formula & system & theory & remark & energy above the average of the two neighbouring charge states (positive values indicate a form that is never stable) [eV] \\
\hline
reduced-density amorphous InGaZnO4 (ρ = 5.53 g cm⁻³) & O vacancy holding one H (charge 0; as H on metal; the missing O was bonded to 2 In and 1 Ga; nearest metals In at 1.9 Å, Ga at 2.0 Å, In at 2.2 Å, Zn at 3.9 Å and Zn at 3.9 Å) & DFT-HSE06 & not checked against measurements; a learned potential made the glass & 0.68 \\